First-principles data

At the BEEF-vdW on rescaled rev-vdW-DF2 geometries level, Hf in place of one Rh atom 1.2 Å below the Rh(110) surface (remark: the same calculation in rev-vdW-DF2 missed its lab check on pure metals) shows a ΔE_sub (Hf from Hf(s), Rh to Rh(s)) of -2.86 eV and an energy change on moving the impurity to this site from an equivalent site 5.2 Å below the surface of -0.30 eV. At the rev-vdW-DF2 level, F substituting for one Ti atom at a depth of 4.0 Å in Al-terminated Al3Ti(110) (optimized geometry has F off its nominal site) (remark: this method missed its lab check on pure metals) shows a formation energy of substitutional F on the Ti site relative to HF(g) − 1/2 H2(g) and Ti(s) of 1.53 eV. At the BEEF-vdW on rescaled rev-vdW-DF2 geometries level, As in place of one Al atom in the top plane of the Al-terminated Al3Ta(110) surface (remark: the same calculation in rev-vdW-DF2 missed its lab check on pure metals) shows a substitution energy of As for Al (As referenced to gas-phase AsH3 minus 3/2 H2, Al to solid Al) of -1.02 eV and an energy change on moving the impurity to this site from an equivalent site 5.3 Å below the surface of -1.34 eV. According to r2SCAN+rVV10 on rescaled rev-vdW-DF2 geometries, Co-doped Ru(0001) (one substitutional Co in the topmost layer) (remark: the same calculation in rev-vdW-DF2 missed its lab check on pure metals) has a substitution energy E_sub (Co from FM bulk Co, Ru to bulk Ru) of 0.19 eV. At the r2SCAN+rVV10 on rescaled rev-vdW-DF2 geometries level, one magnesium atom incorporated on the silicon sublattice in the outermost plane of the silicon-terminated (10-12) face of TaSi2 (remark: the same calculation in rev-vdW-DF2 missed its lab check on pure metals) shows a ΔE_sub (Mg from Mg(s), Si to Si(s)) of 1.12 eV and an energy change on moving the impurity to this site from an equivalent site 4.2 Å below the surface of -0.48 eV. At the BEEF-vdW on rescaled rev-vdW-DF2 geometries level, a single B-for-Rh substitution 0.5 Å deep in Si-terminated RhSi(011) (MnP prototype) (boron atom shifts off its nominal site on relaxing, crystal axes b < a < c) (remark: the same calculation in rev-vdW-DF2 missed its lab check on pure metals) shows a substitution energy of B for Rh (B referenced to gas-phase BH3 minus 3/2 H2, Rh to solid Rh) of 2.02 eV and an energy change on moving the impurity to this site from an equivalent site 3.3 Å below the surface of -0.64 eV. At the RPBE on r2SCAN geometries level, substitutional Au on the Ta site in amorphous Ta50N32O18 (site-averaged) (remark: not checked against measurements; a learned potential made the glass) shows a substitution energy with bulk Au and bulk Ta as reference states of 1.83 eV. At the rev-vdW-DF2 level, a single titanium atom substituted into the molybdenum lattice 4.6 Å beneath the (100) face (remark: this method missed its lab check on pure metals) shows a ΔE_sub (Ti from Ti(s), Mo to Mo(s)) of -0.57 eV. According to RPBE on rescaled rev-vdW-DF2 geometries, Ta-doped Cu(100) (one substitutional Ta in the topmost layer) (remark: the same calculation in rev-vdW-DF2 missed its lab check on pure metals) has a ΔE_sub (Ta from Ta(s), Cu to Cu(s)) of 2.11 eV and an energy change on moving the impurity to this site from an equivalent site 5.4 Å below the surface of 1.04 eV. At the RPBE on rescaled rev-vdW-DF2 geometries level, Mo in place of one Al atom 2.7 Å below the Al-terminated γ-TiAl(110) surface (indices of the four-atom cell) (remark: the same calculation in rev-vdW-DF2 missed its lab check on pure metals) shows a ΔE_sub (Mo from Mo(s), Al to Al(s)) of 0.76 eV and an energy change on moving the impurity to this site from an equivalent site 5.5 Å below the surface of 0.09 eV. At the BEEF-vdW on rescaled rev-vdW-DF2 geometries level, As in place of one Si atom in the top plane of the Mo/Si-terminated tetragonal MoSi2(110) surface (remark: the same calculation in rev-vdW-DF2 missed its lab check on pure metals) shows a substitution energy of As for Si (As referenced to gas-phase AsH3 minus 3/2 H2, Si to solid Si) of -0.57 eV and an energy change on moving the impurity to this site from an equivalent site 4.5 Å below the surface of -0.76 eV. According to rev-vdW-DF2, C substituting for one Ru atom at a depth of 4.3 Å in Al-terminated RuAl(100) (optimized geometry has C off its nominal site) (remark: this method missed its lab check on pure metals) has a C-on-Ru formation energy E_form (chemical potentials: gas-phase CH4 − 2 H2 for C, elemental solid for Ru) of 3.86 eV.